Calculated properties

Crystal & Symmetry & System & Method & Result & expt. \\
\hline
(001) Cu1 S2 surface & Pa3̄ & 8.6 Å film & r2SCAN+D3(BJ) & calculated band gap 0.00 eV & bulk Cu1 S2 (pyrite, Pa-3): band gap 0 eV (a metal, no gap) \\
(001) CsGaS₂-mC16 surface & - & 11.0 Å film & DFT-PBE & surface energy 0.36 J/m² & - \\